Simulation summary

| compound | symmetry | system | method | remark | surface energy per unit area [J/m²] |
|---|---|---|---|---|---|
| W2SeS3 | P3m1 | (11-20) surface | r2SCAN+rVV10 | - | 2.14 |
| cubic perovskite potassium niobate(100) slab | - | - | r²SCAN | may be polar | 1.01 |